Simulation summary

According to rev-vdW-DF2, the reaction Al(C2H5)2(dmap)* → Al(C2H5)(dmap)* + C2H5* on Al/Ni-terminated NiAl(110) (dmap: 1-dimethylamino-2-propoxide) (remark: this method puts whole depositions too far uphill) has a reaction energy (each species adsorbed separately) of -0.03 eV.